Computed values

- Y3RuSb4 (R-3m): r2SCAN+rVV10 density 6.75 g/cm³, energy above competing phases 147 meV/atom, cohesive energy 4.83 eV/atom, states at Fermi level 0.42 per eV per atom
- rubidium auride (RbAu) (Fm-3m), start: HSE06: G0W0@HSE06 least direct gap by G0W0 from HSE06 4.09 eV, excess of the least direct gap over the band gap by G0W0 from HSE06 0.00 eV
- Hf3TiN2 (Amm2): r2SCAN density 11.59 g/cm³, energy above competing phases 35 meV/atom, cohesive energy 6.91 eV/atom, states at Fermi level 0.42 per eV per atom
- PuCuHg (P-62m): r2SCAN net moment 0.0 μB per atom
- Na2Mn3O4 (P-3m1): r2SCAN+U bulk modulus 64 GPa
- ZrVTe4 (P21/m): r2SCAN+rVV10 density 6.64 g/cm³, energy above competing phases 124 meV/atom, cohesive energy 4.17 eV/atom, states at Fermi level 0.47 per eV per atom
- NaLi2MnAl3O7 (R3m): r2SCAN+U, by a search for non-collinear orders net moment with spins free to turn 0.00 μB per formula unit
- Fe4C (P6122): r2SCAN with spin-orbit coupling, self-consistent self-consistent anisotropy constant K in r2SCAN 2.07 MJ/m³, self-consistent anisotropy energy per magnetic atom in r2SCAN 0.172 meV
- Zr2CO6 (P-1): r2SCAN+rVV10 net moment 0.0 μB per atom
- CoTa2O7 (P-1): r2SCAN+U+rVV10 energy of formation -2.5 eV per atom
- Ru2P2Se (P21/c): r2SCAN+rVV10 volume 15 Å³ per atom
- Sr2AlAsO6 (Fm-3m): r2SCAN volume 11 Å³ per atom